Calculated properties

Q: What does HSE06 hybrid DFT give for MgHgZnCdS₄ in #6?
A: The energy of mixing from MgHgZn2S4 and MgHgCd2S4 in the R3m structure is -0.949 meV/atom.